| Crystal | Case | Functional | Remark | Result |
|---|---|---|---|---|
| non-crystalline In-Zn oxide of metal composition In:Zn = 2:1 | In atom (with a share of the trapped electrons; neighbours O at 2.08, 2.15, 2.19 and 2.35 Å; nearest metal In at 2.93 Å; 2.26 Å from the defect) at interstitial H (charge -1; as a hydroxyl; nearest metals Zn at 2.2 Å, In at 2.3 Å, In at 2.4 Å, In at 2.6 Å and Zn at 2.7 Å) | HSE06 ΔSCF on r2SCAN geometries | not checked against measurements; a learned potential made the glass; it may ionize in a larger cell; metals trap two of the electrons, and in HSE06 such forms are almost never as stable as charge +1; includes a lasting rearrangement of the glass; without the cell's charged background, about 0.2 eV higher per unit of positive charge | core-level In 3d binding-energy shift (relative to its element's mean in the defect-free film) -0.75 eV |
| an extra Sn atom in amorphous Ni60Nb40 | relaxed from the largest voids, mean over sites | r2SCAN | a learned potential made the glass | Bader charge of Sn (at the easiest hop's saddle) -0.02 e; Bader volume of Sn (at the easiest hop's saddle) 18.1 Å³; magnetic moment of Sn (at the easiest hop's saddle) 0 μB; distance from Sn to its nearest atom (at the easiest hop's saddle) 2.43 Å |
| amorphous Ga-Zn oxide (Ga:Zn = 5:1) | Ga atom (bonded to 5 O; 3.81 Å from the defect) at an O vacancy with one H 2.4 Å away (charge -1; as H on metal; the missing O was bonded to 3 Ga; the metals nearest to the vacant site are Ga at 1.5 Å, Ga at 1.7 Å, Ga at 2.1 Å, Ga at 3.1 Å and Zn at 3.4 Å) | r2SCAN | not checked against measurements; a learned potential made the glass; metals trap two of the electrons; without the cell's charged background, about 0.2 eV higher per unit of positive charge; with the core hole its sign may differ | initial-state Ga 1s binding-energy shift (relative to its element's mean in the defect-free film) 0.34 eV; initial-state Ga 1s binding-energy shift (relative to the same atom without the defect) 0.02 eV |
| bare Si(100) p(2×2) surface with tilted dimers | C atom (in C2H6N; bonded to 3 H and N; one of 2 alike) of the adsorbed product of the step Ti(NMe2)4 → Ti(NMe2)3* + NMe2*, coverage 0.85 per nm² | r2SCAN ΔSCF on r2SCAN+rVV10 geometries | not checked against measurements; the product may have lower forms | core-level C 1s binding-energy shift (relative to C bonded to 3 H and N in gaseous Ti(NMe2)4, a mean over 8 such atoms) -0.27 eV; initial-state part of the C 1s shift (relative to C bonded to 3 H and N in gaseous Ti(NMe2)4, a mean over 8 such atoms) 1.30 eV; final-state (screening) part of the C 1s shift (relative to C bonded to 3 H and N in gaseous Ti(NMe2)4, a mean over 8 such atoms) -1.57 eV |